Computed values

Crystal & Symmetry & Method & Electronic DOS in a window of about ±0.4 eV centered on the Fermi energy [states/eV per atom] \\
\hline
NbWTi4Si2C8 & Pm & mBEEF & 0.297 \\